Calculated properties

According to r2SCAN, the (0 0 1) facet of BaNi2B2 [#139] (another cut, no spin) has an E_surf of 1.26 J/m^2. According to PBE, F–Si–CH2–Si(NH)(O)–H dimers at +2% strain has a strain plus steric repulsion energy of 0.81 eV per dimer and an ionisation energy I of 4.32 eV. At the r2SCAN level, Ir2BeB2 [#194] shows a net magnetization of 0.00 μB/atom. At the r2SCAN level, SrCd2Br6 [#162] shows an electron density-of-states effective mass of 0.36 mₑ, an electron effective mass in the lightest direction of 0.36 mₑ, an electron effective mass in the heaviest direction of 0.41 mₑ, a splitting between the lowest and next conduction bands at the conduction band minimum of 0.87 eV, a valence-band DOS effective mass of 11.38 mₑ and a smallest principal effective mass of holes of 1.65 mₑ. According to r2SCAN, the (201) surface of LaRhSi [P213] has an E_surf of 1.40 J/m^2. According to r2SCAN, BaGd3Pt4 [#59] has a crystallographic density Dx of 11.79 g/cm³, a ΔE vs. competing phases of 33 meV per atom, a crystal binding energy relative to isolated atoms of 5.75 eV per atom and a DOS(EF) of 0.52 per eV per atom. At the r2SCAN level, Ba3Ta2O8 [#166] shows an enthalpy of formation of -3.23 eV per atom. At the PBEsol level, In2O3: In2O3 with 1 Ga, 1 Sn and 1 H added, and 2 In and 1 O removed, in charge state +2, structure 6f11c1 shows an energy referenced to the starting point of -0.45 eV. According to r2SCAN, CaB2O4 [Pbcn] has a net magnetization of 0.00 μB/atom. At the PBEsol level, AlIn3As4 at +1.1% strain shows a formation energy with respect to the binary compounds of 7.7 meV per atom. At the PBE level, the Pd epilayer grown at 0.02 monolayers/s on a +2%-strained Pd(100) substrate held at 350 K shows an adatom diffusion barrier on a flat terrace of 0.750 eV and an activation energy for step descent of 0.844 eV. According to PBEsol, MoS2: monolayer MoS2 with 3 O added, structure 72b878 has an energy referenced to the starting point of -5.37 eV.